First-principles data

1. MnFeSb (space group P-62m), on the lattice of MnFeAs: r²SCAN nearest-neighbor distance averaged over all atoms 2.438 Å, average of the 9 shortest interatomic distances from the Sb site 2.482 Å
2. Bi2SSeTe, atomically thin sheet, biaxially strained in plane by +1.5%: GGA-PBEsol nearest-neighbor distance averaged over all atoms 2.891 Å, geometric thickness (center to center of the outermost atoms) 7.013 Å, minimum distance from Te to its nearest neighbors 3.216 Å, largest Te–ligand distance in the first coordination shell 3.217 Å
3. SrCd2As2 (space group P-3m1), +3% uniaxial strain along [1-100], other dimensions held: GGA-PBEsol nearest-neighbor distance averaged over all atoms 2.819 Å, minimum distance from Cd to its nearest neighbors 2.731 Å, largest Cd–ligand distance in the first coordination shell 2.814 Å
4. MnP-type PtSi, [100] axis strained by +2%, remaining dimensions unchanged: GGA-PBEsol nearest-neighbor distance averaged over all atoms 2.433 Å, minimum distance from Pt to its nearest neighbors 2.433 Å, largest Pt–ligand distance in the first coordination shell 2.927 Å
5. cubic CaRuO$_3$ (space group Pm-3m, no. 221), fixed SrRuO$_3$ cell: GGA-PBE nearest-neighbor distance averaged over all atoms 2.152 Å, average of the 12 shortest interatomic distances from the Ca site 2.810 Å
6. Zr3GeO8 (space group I-42m), +1% uniaxial strain along [100], other dimensions held: GGA-PBE nearest-neighbor distance averaged over all atoms 1.967 Å, minimum distance from Zr to its nearest neighbors 2.058 Å, largest Zr–ligand distance in the first coordination shell 2.240 Å
7. HfS$_3$, freestanding sheet: GGA-PBEsol nearest-neighbor distance averaged over all atoms 2.327 Å, geometric thickness (center to center of the outermost atoms) 5.822 Å, unit cell dimension a 3.562 Å, lattice constant b 5.034 Å, average of the 8 shortest interatomic distances from the Hf site 2.597 Å
8. rhombohedral ordered PbZr$_{0.6}$Ti$_{0.4}$O$_3$ (space group R3m, no. 160), (0001) in-plane biaxial strain of +2.4%, no out-of-plane cell relaxation: GGA-PBE nearest-neighbor distance averaged over all atoms 2.077 Å, minimum distance from O to its nearest neighbors 1.878 Å, largest O–ligand distance in the first coordination shell 2.436 Å
9. monoclinic ordered BiSbSe$_{0.5}$Te$_{2.5}$ (space group Cm, no. 8), [010] axis strained by +4.5%, remaining dimensions unchanged: PBE+D3(BJ) nearest-neighbor distance averaged over all atoms 3.008 Å, minimum distance from Te to its nearest neighbors 2.963 Å, largest Te–ligand distance in the first coordination shell 3.279 Å
10. rhombohedral Zr$_2$Nb$_3$N$_5$ (space group R-3m, no. 166), fixed Ti$_2$Nb$_3$N$_5$ cell: r²SCAN nearest-neighbor distance averaged over all atoms 2.163 Å, average of the 6 shortest interatomic distances from the Zr site 2.191 Å
11. Ga2Ge2Se2S3 (space group P3m1), on the lattice of Sc2Ge2Se2S3: rev-vdW-DF2 nearest-neighbor distance averaged over all atoms 2.606 Å
12. Nb3Cl8, sheet: DFT-LDA nearest-neighbor distance averaged over all atoms 2.433 Å, geometric thickness (center to center of the outermost atoms) 3.407 Å, unit cell dimension a 6.588 Å, average distance from the Cl site to its first coordination shell 2.451 Å
13. rhombohedral Li$_5$Sb (space group R32, no. 155), (0001) in-plane biaxial strain of +1.6%, no out-of-plane cell relaxation: GGA-PBE nearest-neighbor distance averaged over all atoms 2.900 Å, minimum distance from Li to its nearest neighbors 2.888 Å, largest Li–ligand distance in the first coordination shell 3.178 Å
14. tetragonal ordered Ba$_{0.5}$Ca$_{0.5}$HfO$_3$ (space group P4/mmm, no. 123), fixed BaCaTi$_2$O$_6$ cell: r²SCAN nearest-neighbor distance averaged over all atoms 2.113 Å, average of the 6 shortest interatomic distances from the Hf site 1.965 Å
15. tetragonal ordered Mg$_{0.8}$Cd$_{0.2}$O (space group I4/mmm, no. 139), fixed Mg$_4$ZnO$_5$ cell: GGA-PBEsol nearest-neighbor distance averaged over all atoms 2.035 Å, average of the 6 shortest interatomic distances from the Cd site 2.168 Å
16. rhombohedral Mn$_3$FeSi$_4$ (space group R3, no. 146), [1-100]–[11-20] shear strain: +3%: GGA-PBEsol nearest-neighbor distance averaged over all atoms 2.258 Å, minimum distance from Si to its nearest neighbors 2.243 Å, largest Si–ligand distance in the first coordination shell 2.807 Å
17. monoclinic Al$_2$S$_3$ (space group Cc, no. 9), fixed Al$_2$Se$_3$ cell: GGA-PBEsol nearest-neighbor distance averaged over all atoms 2.251 Å, average distance from the S site to its first coordination shell 2.306 Å
18. NbSiC2 (space group P3m1), +2.4% biaxial strain in the (11-20) plane, other dimensions held: GGA-PBE nearest-neighbor distance averaged over all atoms 2.003 Å, minimum distance from Nb to its nearest neighbors 2.052 Å, largest Nb–ligand distance in the first coordination shell 2.243 Å
19. monoclinic PtNi$_5$ (space group P2/m, no. 10), [010] axis strained by +2.25%, remaining dimensions unchanged: GGA-PBE nearest-neighbor distance averaged over all atoms 2.508 Å, minimum distance from Ni to its nearest neighbors 2.473 Å, largest Ni–ligand distance in the first coordination shell 2.664 Å
20. monoclinic HfVSiGe (space group Pm, no. 6), fixed HfTiSiGe cell: GGA-PBEsol nearest-neighbor distance averaged over all atoms 2.584 Å, average of the 12 shortest interatomic distances from the V site 2.804 Å
21. ordered ZrS$_{0.5}$SeTe$_{0.5}$, freestanding sheet, strained -1% along both in-plane axes: GGA-PBEsol nearest-neighbor distance averaged over all atoms 2.635 Å, geometric thickness (center to center of the outermost atoms) 3.536 Å, minimum distance from Se to its nearest neighbors 2.644 Å, largest Se–ligand distance in the first coordination shell 2.687 Å
22. orthorhombic ScPb$_2$TaO$_6$ (space group Pmm2, no. 25), [100] axis strained by -3%, remaining dimensions unchanged: r²SCAN nearest-neighbor distance averaged over all atoms 2.035 Å, minimum distance from Ta to its nearest neighbors 1.851 Å, largest Ta–ligand distance in the first coordination shell 1.976 Å
23. orthorhombic Th$_2$CeO$_6$ (space group Immm, no. 71), [001] axis strained by +1.6%, remaining dimensions unchanged: r²SCAN nearest-neighbor distance averaged over all atoms 2.401 Å, minimum distance from Ce to its nearest neighbors 2.392 Å, largest Ce–ligand distance in the first coordination shell 2.401 Å
24. GeBiSbS$_4$, freestanding sheet: GGA-PBEsol nearest-neighbor distance averaged over all atoms 2.656 Å, geometric thickness (center to center of the outermost atoms) 9.877 Å, unit cell dimension a 3.851 Å, average distance from the S site to its first coordination shell 2.778 Å
25. SnSSe, freestanding sheet, strained +1% along both in-plane axes: GGA-PBEsol nearest-neighbor distance averaged over all atoms 2.633 Å, geometric thickness (center to center of the outermost atoms) 3.035 Å, minimum distance from Se to its nearest neighbors 2.692 Å, largest Se–ligand distance in the first coordination shell 2.692 Å
26. C, freestanding sheet, ΔL/L$_0$ = +2% along the in-plane direction orthogonal to a shortest lattice vector, other dimensions clamped: GGA-PBEsol (remark: doubtful: the k-mesh, or the interpolation on it, may be too coarse) nearest-neighbor distance averaged over all atoms 1.429 Å, minimum distance from C to its nearest neighbors 1.429 Å, largest C–ligand distance in the first coordination shell 1.447 Å
27. orthorhombic HfTa$_3$ (space group Cmmm, no. 65), [001] axis strained by +3%, remaining dimensions unchanged: GGA-PBEsol nearest-neighbor distance averaged over all atoms 2.857 Å, minimum distance from Ta to its nearest neighbors 2.848 Å, largest Ta–ligand distance in the first coordination shell 3.481 Å
28. HfSiO4 (space group Cmmm), on the lattice of TiSiO4: GGA-PBEsol nearest-neighbor distance averaged over all atoms 1.786 Å, average of the 6 shortest interatomic distances from the Hf site 1.989 Å
29. Hf2SnS6 (space group P-3m1), on the lattice of Hf2SnSe6: PBE+D3(BJ) nearest-neighbor distance averaged over all atoms 2.587 Å, average of the 3 shortest interatomic distances from the S site 2.587 Å
30. TeI, freestanding sheet, strained +1.5% along both in-plane axes: GGA-PBEsol nearest-neighbor distance averaged over all atoms 2.889 Å, geometric thickness (center to center of the outermost atoms) 4.522 Å, minimum distance from I to its nearest neighbors 2.773 Å, largest I–ligand distance in the first coordination shell 3.623 Å
31. KMnO2 (space group I-4, No. 82), using the KCoO2 cell parameters: GGA-PBE nearest-neighbor distance averaged over all atoms 2.081 Å, average of the 4 shortest interatomic distances from the Mn site 1.869 Å
32. InAuP2O6 (space group C2), on the lattice of InAgP2O6: PBE+D3(BJ) nearest-neighbor distance averaged over all atoms 1.724 Å, average of the 6 shortest interatomic distances from the Au site 2.602 Å